Calculated properties

Within PBEsol+DMFT, Hf2FeCo2 (Immm) is found to have a long-time d-shell moment in the paramagnet (maximum over sites) of 1.460 μB and a maximum equal-time d-shell moment of 2.159 μB.

Hf6CoSe2 (P-62m) (+0.8% uniaxial strain along [1-100]) was studied in PBEsol+DMFT, where its long-time d-shell moment in the paramagnet (maximum over sites) equals 0.101 μB, its maximum equal-time d-shell moment equals 1.439 μB and its effective mass enhancement equals 1.044.